{"compound": "hydroxylated monoclinic HfO2(-111), with 2.3 terminal OH and 2.3 bridging OH per nm²", "system": "MoO2Cl2 adsorbed on a full inhibitor layer of butanethiol (bound by BuSH + OH* → C4H9S* + H2O; 3.8 per nm²), less one molecule per cell,, 1.31 nm² cell", "method": "transition-state theory on r²SCAN+rVV10", "remark": "not checked against measurements; with estimated vibrations", "Arrhenius activation energy Ea,des for desorption of the intact molecule, T = 400 °C [eV]": 1.82, "log10 of the pre-exponential factor for molecular desorption in s⁻¹ at 400 °C": 17.1, "log10 of the molecular desorption rate constant in s⁻¹ at 250 °C": -0.5, "log10 of the molecular desorption rate constant in s⁻¹ at 400 °C": 3.4, "log10 of the molecular desorption rate constant in s⁻¹ at 550 °C": 5.9}
{"compound": "O-terminated TiN(111) with 1 ML O on the sites of the next N layer and H on 1/3 of the O atoms", "system": "WCl5 adsorbed, in-plane cell area 0.93 nm²", "method": "transition-state theory on r²SCAN+rVV10", "remark": "not checked against measurements; crowded by its periodic images; includes a surface proton's move; the adsorbed molecule is an ion", "Arrhenius activation energy Ea,des for desorption of the intact molecule, T = 250 °C [eV]": 1.58, "log10 of the pre-exponential factor for molecular desorption in s⁻¹ at 250 °C": 18.6, "log10 of the molecular desorption rate constant in s⁻¹ at 150 °C": -0.2, "log10 of the molecular desorption rate constant in s⁻¹ at 250 °C": 3.4, "log10 of the molecular desorption rate constant in s⁻¹ at 350 °C": 5.8, "log10 of the molecular desorption rate constant in s⁻¹ at 450 °C": 7.5}
{"compound": "(101) face of α-cristobalite (SiO2) bearing 4.9 OCH3 groups per square nanometer", "system": "reaction OMe* + MoOCl4 → Cl* + MoOCl3(OMe), in-plane cell area 1.63 nm²", "method": "HSE06-D3(BJ)//r²SCAN+rVV10", "remark": "not checked against measurements", "reaction energy with the products still adsorbed, referenced to the separated reactants [eV]": -0.42, "overall reaction energy, separated reactants to separated products [eV]": 0.04, "reaction energy for desorption of the gaseous product [eV]": 0.47}